Simulation summary

## CdSiBr₆ (space group No. 148)
PET-MAD-S 1.6+D3(BJ) (machine-learned potential) results
E_form: -0.9 eV/atom

## Pd₅Ge₂Si₃ (space group No. 123)
WC results
DOS within ~0.2 eV of E_F: 0.430 states/eV per atom

## Ni₄CuAgAl₂ (space group No. 65)
DFT-LDA results
DOS within ~0.4 eV of E_F: 0.419 states/eV per atom
energy of mixing ΔE_mix (reference states: Ni₂CuAl and Ni₂AgAl, both in space group I4/mmm): 9.740 meV atom⁻¹

## BaSr3Hg4In4 (space group Pm)
GGA-PBEsol results
lowest ω_opt(Γ) (< 0 if imaginary): 38.67 cm-1

## BaSrPd₂Zn₂ (space group No. 164)
r²SCAN results
E_form: -0.6 eV/atom

## K₂LiAlH₆ (space group No. 225), at p = 3 GPa
M06-2X results
theoretical VBM–CBM gap: 6.2 eV

## La2AsSe (space group P4/mmm)
AM05 results
mean atomic volume: 28 Å³/atom

## Ba₂Pd₂SiGe₅ (space group No. 38)
r²SCAN results
DOS within ~0.2 eV of E_F: 0.354 states/eV per atom